Formula & Method & Vibrational free energy at 50 K [meV atom⁻¹] & Vibrational free energy at 100 K [meV atom⁻¹] & Vibrational free energy at 200 K [meV atom⁻¹] & Vibrational free energy at 298 K [meV atom⁻¹] & Vibrational free energy at 600 K [meV atom⁻¹] & Vibrational free energy at 1000 K [meV atom⁻¹] \\
\hline
hexagonal lanthanum oxysulfide & DFT-r2SCAN & 43 & 41 & 27 & 4 & -108 & -314 \\